First-principles data

PaCmO4 (R-3m)
functional: HSE06
computed band-gap energy: 3.96 eV

tetragonal Pd₉AgAl₂ (P4/mmm, No. 123)
functional: r2SCAN
Fermi-level DOS projected onto Pd 4d orbitals (per eV per Pd atom): 0.86
Fermi-level DOS projected onto Ag 4d orbitals (per eV per Ag atom): 0.15
Fermi-level DOS projected onto Al 3p orbitals (per eV per Al atom): 0.14